## a free-standing (001) film of 4 cation layers cut from polar orthorhombic (Pca21) HfO2, polar axis c, with 2 H2O taken up on each face per 26 Å² cell
LDA on r2SCAN+rVV10 geometries results
remark: the same calculation in r2SCAN+rVV10 missed its lab check; includes the effect of the field from its faces' net charge; it may have no barrier to the lower form; rough, as the bare film leaves this phase; only metastable
energy change from the bare film (per H2O taken up, negative if favorable): -1.936 eV

## amorphous InGaZnO4 of low density (5.53 g/cm³), O atom (bonded to 4 In; 3.51 Å from the defect) at interstitial H (charge -1; as a hydroxyl; nearest metals Ga at 2.3 Å, Zn at 2.4 Å, Zn at 2.7 Å, Ga at 2.8 Å and In at 2.9 Å)
r2SCAN results
remark: such values missed their lab check; a learned potential made the glass; metals trap two of the electrons, and in HSE06 such forms are almost never as stable as charge +1
quadrupole coupling C_Q of ¹⁷O: 2.02 MHz
field-gradient asymmetry η: 0.72

## CsCl-type AgLi, averaged over orientations, single crystal with fully diffuse surfaces
r2SCAN + a Boltzmann size-effect model results
remark: not checked against measurements; its bulk resistivity comes from a calculation that missed its lab check
square-wire resistivity at 295 K (5 nm wide): 27.4 μΩ cm
square-wire resistivity at 295 K (10 nm wide): 17.5 μΩ cm
square-wire resistivity at 295 K (20 nm wide): 12.4 μΩ cm
square-wire resistivity at 295 K (50 nm wide): 9.38 μΩ cm

## alpha-quartz SiO₂ [P3₂21, trigonal], fluorine–fluorine complex (F_O–Fᵢ), charge 0, C1 symmetry, atom: the defect's F with the shorter distance to its nearest Si, with 1 Si as neighbours
r2SCAN results
on-site force constant (stiffest axis, with all other atoms held): 39.1 eV/Å²
on-site force constant (middle axis, with all other atoms held): 5.59 eV/Å²
on-site force constant (softest axis, with all other atoms held): 4.29 eV/Å²

## Si(100)-(2×1) with the dangling bond of every dimer atom saturated by one H, O atom (in O3Ru; bonded to Ru, and to Si of the surface) of reacted RuO4 (split into O2Ru (on Si) and 2 × O (on Si)), coverage 0.85 per nm²
HSE06 ΔSCF on r2SCAN+rVV10 geometries results
remark: not checked against measurements; other products may be lower
core-level O 1s binding-energy shift (relative to O bonded to Ru in gaseous RuO4): -5.07 eV

## cubic Y2O3 [Ia-3], Al on Y's site, in its lowest form at each charge
DD-r2SCAN results
remark: the supercell may bias an open shell's anisotropy; unreliable, as a carrier is only weakly bound; not checked against measurements
lowest principal value of the elastic dipole (positive if it expands the crystal) (charge -1, Fermi level at the valence band top): -12.8 eV
middle principal value of the elastic dipole (positive if it expands the crystal) (charge -1, Fermi level at the valence band top): -9.6 eV
highest principal value of the elastic dipole (positive if it expands the crystal) (charge -1, Fermi level at the valence band top): -6.6 eV

## Hf₀.₅Zr₀.₅O₂:Ba (Pca2₁, 3.12% cation-site substitution, 1.56% of O sites vacant for charge balance), (001) film at +3% biaxial strain, one quasi-random Zr16Hf15BaO63 cell
r2SCAN+rVV10 results
effective coordination number of O: 3.1
mean bond length of O: 2.145 Å

## gas-phase ion-pair formation e⁻ + SiMe3I → SiMe3⁺ + I⁻ + e⁻
ωB97M-V//ωB97X-D3(BJ) results
remark: not checked against measurements
thermochemical threshold energy at 0 K: 6.66 eV

## S on Se's site in free-standing monolayer PdSe2 (pentagonal)
HSE06 results
remark: a hybrid suits the metal reservoir poorly; a lower bound, as the guest's own compounds aren't counted; not checked against measurements
formation energy when neutral (Se-rich, with S from α-S): 0.07 eV
formation energy when neutral (Pd-rich, with S from α-S): -0.59 eV

## gas-phase reaction HfCl3(NEtMe) → HfCl2(NEtMe) + Cl
ωB97M(2)//PBE0-D3(BJ) results
remark: not checked against measurements
bond dissociation enthalpy at 298 K: 513.6 kJ/mol

## gaseous BH2(SMe)⁺, doublet, cation of: (methanethiolato)borane
ωB97X-D3(BJ) results
Hirshfeld charge on the B atom: 0.28 e
Hirshfeld charge on each lone H on the central B: 0.01 e
Hirshfeld charge on the methanethiolato ligand: 0.69 e
Hirshfeld spin population on the B atom: 0.04
Hirshfeld spin population on each lone H on the central B: 0.03
Hirshfeld spin population on the methanethiolato ligand: 0.90

## the aqueous oxidation of the Si-Si bond of Si(OH)3-SiH3 (a cluster model of silicon) by H2O2, no further explicit waters, etchant at 1 mol/L, an alternative to the lowest path found, one-step oxidation
DLPNO-CCSD(T)/CBS//B3LYP-D4 plus ωB97M-V/SMD solvation results
remark: this method missed its lab check; a closed shell was kept, though an open one is lower
Gibbs energy barrier at 25 °C (largest rise from the reactants or any minimum reached first): 130.2 kJ/mol

## bare θ-TaN(0001), ending in Ta
r2SCAN ΔSCF on r2SCAN+rVV10 geometries results
remark: its lab check passed, but had no case like this
core-level N 1s binding energy (interior line, in the bulk, from the Fermi level, calibrated to one measured line): 397.90 eV

## reaction Ru(EtCp)(dmpd)* → Ru(CH3C(CH)CHC(CH2)CH3)(EtCp)* + H* on Ru(10-15), dmpd: 2,4-dimethylpentadienyl
optB88-vdW//rev-vdW-DF2 results
remark: the same calculation in rev-vdW-DF2 missed its lab check
activation barrier from the adsorbed reactant: 0.38 eV
energy of the transition state relative to the gas-phase reactant: -3.79 eV

## dissociative ionization of gaseous MoO₂F into MoO₂ + F⁺ + 2 e⁻ by electron impact
B2GP-PLYP-D3(BJ)//ωB97X-D3(BJ) results
remark: not checked against measurements
thermochemical threshold energy at 0 K: 23.25 eV

## intermetallic Zr₂Cd [I4/mmm, tetragonal]
r2SCAN + Boltzmann transport with electron-phonon scattering results
remark: this method missed its lab check
phonon-limited resistivity at 295 K (along a): 39.4 μΩ cm
phonon-limited resistivity at 295 K (along c): 45.8 μΩ cm
phonon-limited resistivity at 295 K (from the conductivity's mean over directions): 41.3 μΩ cm
electron mean free path at 295 K, as ρλ over the phonon-limited resistivity: 3.22 nm